Simulation summary

Pb$_2$Sn$_2$HgS$_5$(010) surface (space group Cm, monoclinic), 8.3 Å thin film by r²SCAN -> computed smallest direct gap 1.441 eV
CsAu2P (space group Cmcm), (010) surface, 14.4 Å film by GAM -> computed smallest direct gap 1.209 eV